Computed values

According to PBEsol, HfZrN2 (P4/mmm, no. 123) has a cell length a of 3.197 Å, a cell length c of 4.526 Å, a density of 10.69 g/cm³, an average distance from each atom to its closest neighbor of 2.260 Å, a minimum distance from N to its nearest neighbors of 2.260 Å and a first-shell N bond distance (max.) of 2.263 Å.
According to PET-OMAD-S (machine-learned potential), In3AlSb2As2 (C2) has an incompressibility of 50 GPa.